Computed values

[r²SCAN] TiCo2Zn intermetallic in P4/mmm: mean Bader charge (Ti) = 1.37 e, mean Bader charge (Co) = -0.69 e, mean Bader charge (Zn) = 0.01 e
[r²SCAN] sodium chromium neptunium nitride Na3CrNp2N6 in C2/m: mean Bader charge (Na) = 0.84 e, mean Bader charge (Cr) = 1.59 e, mean Bader charge (Np) = 2.30 e, mean Bader charge (N) = -1.46 e